Compound, Symmetry, System, Method, Remark, Result
monoclinic HfO2, P21/c, "Y on Hf's site next to Zr on Hf's site, charge +1, spin 1, about C1 symmetry, nucleus: O with 3 Hf at 2.06 to 2.16 Å, 2.6 Å from the atom with the most spin", HSE, -, oxygen-17 hyperfine interaction tensor eigenvalue closest to zero -0.25 MHz; ¹⁷O A-tensor eigenvalue of intermediate magnitude -0.31 MHz; ¹⁷O A-tensor eigenvalue of largest magnitude -23.6 MHz; core correction A_1c to the ¹⁷O Fermi-contact hyperfine coupling 6.55 MHz
O-deficient orthorhombic Pca2_1 ZrO₂ with uncompensated vacancies on 1.56% of the O sites, -, "(001) film at 0% biaxial strain, Zr32O63 cell, uniform polarization reversal with oxygen crossing the cation planes, through Pbcm", HSE06 on r²SCAN+rVV10 geometries, not checked against measurements, ΔE_sw (switching barrier) 157.7 meV per formula unit